First-principles data

According to r2SCAN, interstitial Ni in Hf5Al3N (space group P63/mcm) has a binding energy of a single interstitial Ni atom of -0.58 eV, a volume change on inserting one Ni atom of 10.6 Å³ and a ΔM_tot of the cell on adding one Ni atom of 0.00 Bohr magnetons.
According to HSE06, Pb(SO3)2 (space group Pa-3, no. 205) (no spin) has a computed bandgap energy of 2.53 eV.